First-principles data

With BLYP+U+D4, we obtain for MgZn₃Se₄ (space group Cm, #8) (Cm order with 42% unlike pairs) a calculated band gap Eg of 1.55 eV.